DFT results

Formula & Method & Result \\
\hline
Σ3(111) GB of Cu with C_i at site 3 and vacancies V_Cu at the loose site and the tight site (2× cell) & PET-MAD (a learned potential) & mean segregation energy ΔE$_{seg}$ per point defect -0.699 eV; specific grain-boundary energy 0.431 J m⁻²; volume expansion per unit boundary area 0.637 Å \\
Ru (10$\bar{1}$1) GB decorated with O on the contracted substitutional site & r2SCAN (our DFT code, on a learned potential's structure) & GB resistance-area product (RA) 0.53 fΩ m² \\
S for Si in the film (site 6, with 5 Ti, 1 Ge and 1 Si as neighbours) at a contact of amorphous Ti0.50(Si,Ge)0.50 on Si0.5Ge0.5, wide sample 5 & PET-MAD (a learned potential, unrelaxed) & segregation energy with respect to a bulk site -2.24 eV \\
a Σ5(210) grain boundary in Rh with Si in hole 1 and Si in hole 2 & LDA (CP2K, on a learned potential's structure) & GB resistance-area product (RA) 1.118 fΩ m² \\
Pd diffusion step along O-Si⁴⁺-O (site 9, θ(Si-O-Si) = 118°, 126°) in an amorphous SiO$_2$ network with a V$_O$ defect & PET-MAD (a learned potential) & reaction energy of the hop -3.26 eV; diffusion barrier 2.00 eV \\
Σ13(320) grain boundary in Mo, second form, with S in hole 1 and its roomy atom taken out and S for its tight atom & PET-MAD (a learned potential) & mean segregation energy ΔE$_{seg}$ per point defect -1.66 eV; volume expansion per unit boundary area 1.21 Å \\
Σ11(113) grain boundary in Rh with substitutional Cl at the loose site & LDA (CP2K, unrelaxed, basis: double-ζ polarised) & GB resistance-area product (RA) 0.4172 fΩ m² \\
Sb_Si at the a-Ti$_{0.50}$Si$_{0.50}$/Si contact (sample 10, plane 1, site 2, neighbours: 2 Ti, 2 Si) & r²SCAN & volume increase due to the dopant 4.29 Å^3; residual energy after dopant removal 0.0011 eV; unrecovered volume change after removing the dopant (magnitude) 0.074 Å^3 \\
O/W(110) & BEEF-vdW (VASP) & E$_{ad}$ of O at 1/4 ML coverage -4.05 eV; differential E$_{ad}$ of O (θ from 1/4 to 1/2 ML) -3.91 eV; O adsorption energy (θ = 1/2 → 1 ML) -3.39 eV; adsorption-induced work-function shift ΔΦ at θ = 1/4 ML 0.10 eV; perpendicular O vibrational frequency at 1/4 ML 505 cm⁻¹ \\
Ga migration along O-Si⁴⁺-O at the Si(001)/SiO$_2$ interface (model B, around site 4, Si-O-Si angles 125° and 131°) & r2SCAN (VASP, on a learned potential's structure) & form. energy w.r.t. the atom in c-Si 2.65 eV; reaction energy of the hop 1.28 eV \\
(10-14) grain boundary in Ru, second form, with O in hole 2 and C in hole 3 and C for its tight atom & PET-MAD (a learned potential, grain ang: 16, relaxed ang: 12) & mean segregation energy ΔE$_{seg}$ per point defect -1.10 eV; specific grain-boundary energy -0.321 J m⁻²; volume expansion per unit boundary area 0.697 Å \\
Al hopping along Si⁰-Si²⁺-O at a rough Si(001)/SiO2 interface (entry 8: Si-Si 2.30 Å, Si-O-Si 132°) with charge +2 & r2SCAN (CP2K, relaxed, mesh: 1) & reaction energy of the hop -0.446 eV; diffusion barrier 1.08 eV \\